{"formula": "hexagonal Ta2MoN3", "sg": "P-6, hexagonal", "xc": "PBE", "formation enthalpy [eV/atom]": -0.81}
{"formula": "monoclinic TaVSe5", "sg": "Pm, monoclinic", "xc": "PBE", "unit-cell parameter a [Å]": 4.957, "lattice parameter b [Å]": 4.710, "lattice parameter c [Å]": 8.163, "crystallographic density Dx [g/cm^3]": 5.521, "mean nearest-neighbour (NN) spacing [Å]": 2.465, "β (conventional cell) [degrees]": 98.58}
{"formula": "CsCl-type AgMg", "xc": "PBEsol", "remark": "without LO-TO splitting", "highest optical phonon frequency at Γ [cm-1]": 210}
{"formula": "hexagonal LaFeNi4", "sg": "P-6m2, hexagonal", "case": "(11-20) in-plane biaxial strain of -1.2%", "xc": "CHGNet 0.3.0 (machine-learned potential)", "V/N [Å^3/atom]": 14.4}
{"formula": "trigonal BaSrMnSnO6", "sg": "P3m1, trigonal", "xc": "r2SCAN", "highest spin moment of any atom [Bohr magnetons]": 2.856}
{"formula": "hexagonal FePd", "sg": "P63/mmc, hexagonal", "xc": "PBE", "minimum optical phonon frequency ω_min at the Γ point (imaginary modes negative) [cm-1]": 60.72}
{"formula": "monoclinic GeTiO4", "sg": "P21/c, monoclinic", "xc": "revPBE", "remark": "doubtful: it includes the strain energy of another functional's geometry", "formation enthalpy [eV/atom]": -2.09}
{"formula": "cubic LiSrIn3P4", "sg": "P-43m, cubic", "xc": "PBE", "minimum optical phonon frequency ω_min at the Γ point (imaginary modes negative) [cm-1]": 61.35}
{"formula": "orthorhombic ordered Nb0.25Ta0.75Si", "sg": "Pmmm, orthorhombic", "case": "20 GPa", "xc": "r2SCAN", "DOS near EF (about ±0.2 eV) [states/eV per atom]": 0.367}
{"formula": "rhombohedral CoNi4Si10", "sg": "R-3m, rhombohedral", "case": "6 GPa", "xc": "SevenNet-l3i5 (machine-learned potential)", "V/N [Å^3/atom]": 12.8}
{"formula": "monoclinic SbNbF8", "sg": "C2/m, monoclinic", "xc": "PBE+D3(BJ)", "remark": "doubtful", "lattice parameter c [Å]": 8.996}
{"formula": "monoclinic ordered Ta0.5Nb0.5N", "sg": "C2, monoclinic", "xc": "PBE0@PBE", "calculated VBM–CBM gap [eV]": 1.74}